First-principles data

Within HSE06 on r2SCAN geometries, an O atom (bonded to 2 In and 1 Ga at 1.83 to 2.14 Å) in low-density amorphous InGaZnO4 (4.75 g/cm³) (defect-free, quenched sample 2) (remark: such values missed their lab check; a learned potential made the glass) is found to have a ¹⁷O quadrupole coupling constant (C_Q) of 5.17 MHz.